Calculated properties

## monoclinic zirconia, pair made of Mg incorporated on the Zr sublattice and Cl incorporated on the O sublattice (MgZr–ClO), ground-state configuration in each charge state
HSE06 results
remark: not checked against measurements
(-/2-) thermodynamic transition level above the valence band edge: 5.21 eV
∂(ε(-1/-2) − E_VBM)/∂P: 9 meV/GPa
d(E_C − E_T)/dp, -1/-2 level: -12 meV/GPa

## O substituted for the threefold-coordinated N of a dangling bond backed by three Ga, near the HfO₂/GaN(0001) interface, 1.2 Å into the GaN from its (0001̄) nitrogen-face interface with HfO₂ (interface 2)
HSE06 results
remark: one site in one model; not checked against measurements
E_pass with O₂ and N₂ molecules, E_F at midgap of GaN, negative means exothermic: -3.65 eV

## indium phosphide (InP) in F4̄3m, ordered alloy with Sb on 1 of 8 P sites, neutral In₈P₇Sb supercell, space group F4̄3m, (111)[112̄] shear, all other stress components relaxed
RPBE results
shear stress (true) at 1.4% applied shear strain: 0.31 GPa
shear stress (true) at 3.5% applied shear strain: 0.75 GPa
shear stress (true) at 7% applied shear strain: 1.42 GPa
shear stress (true) at 10.5% applied shear strain: 1.99 GPa
shear stress (true) at 14% applied shear strain: 2.48 GPa
shear stress (true) at 17.5% applied shear strain: 2.89 GPa

## cubic yttrium oxide in Ia3̄, pair made of N incorporated on the O sublattice and N incorporated on the O sublattice (NO–NO), charge +1, spin 1/2, about C2 symmetry, nucleus: O with 4 Y at 2.24 to 2.33 Å, 2.97 Å from the atom with the most spin, mean of 2 alike
DD-PBE0 on HSE06 geometries results
isotropic ¹⁷O hyperfine constant A_iso: 0.59 MHz
A_dip(¹⁷O) (A∥ = A_iso + 2A_dip): -0.12 MHz
¹⁷O nuclear quadrupole coupling e²Qq/h: -1.12 MHz
net spin within the atom's Voronoi cell: -0.001 electrons